DFT results

When Lu2ZrO5 in C2/m is calculated with r2SCAN meta-GGA, the energy of formation is -3.74 eV/atom.